Y2Ag5 (Ibam); r2SCAN meta-GGA; ρλ along the worst axis: 18.8 ×10⁻¹⁶ Ω m²
NbMn2Pd9 (P4/mmm, #123); r2SCAN meta-GGA; ρλ along the worst axis: 34.0 ×10⁻¹⁶ Ω m²
La2AlSn (P2_1/m, #11); r2SCAN meta-GGA; ρλ along the worst axis: 82.5 ×10⁻¹⁶ Ω m²; transport spin polarization: 72 %
La2Mg2Rh4B (I4/mmm); r2SCAN meta-GGA; ρλ along the worst axis: 16.6 ×10⁻¹⁶ Ω m²
Hf3Cu2Zn9 (Immm, #71); r2SCAN meta-GGA; ρλ along the worst axis: 21.8 ×10⁻¹⁶ Ω m²
Rh2InSn2 (Pmmn); r2SCAN meta-GGA; ρλ along the worst axis: 25.9 ×10⁻¹⁶ Ω m²
Pd2Ge3 (Pnma, #62); r2SCAN meta-GGA; ρλ along the worst axis: 108 ×10⁻¹⁶ Ω m²
Sc2Rh4GeSi (Amm2, #38); r2SCAN meta-GGA; ρλ along the worst axis: 17.9 ×10⁻¹⁶ Ω m²